the gas-phase dissociative electron attachment e⁻ + TiCl(OEt) → Ti(OEt) + Cl⁻ | r2SCAN-D4//ωB97X-D3(BJ) (remark: not checked against measurements; a ground state's spin is unsure) | thermochemical threshold energy at 0 K 1.73 eV
gas-phase dissociative electron attachment e⁻ + Zr(iPr)(OMe)3 → Zr(iPr)(OMe)2 + OCH3⁻ | PBE0-D3(BJ)//ωB97X-D3(BJ) (remark: not checked against measurements) | thermochemical threshold energy at 0 K 3.48 eV
electron-impact production of H⁺ from gaseous ReH with neutral Re and 2 free electrons in the final state | r2SCAN-D4//ωB97X-D3(BJ) (remark: not checked against measurements) | thermochemical threshold energy at 0 K 15.93 eV
dissociative electron capture by gaseous PH₂(NCO) to give PH(NCO) + H⁻ | B2GP-PLYP-D3(BJ)//ωB97X-D3(BJ) (remark: not checked against measurements) | thermochemical threshold energy at 0 K 2.63 eV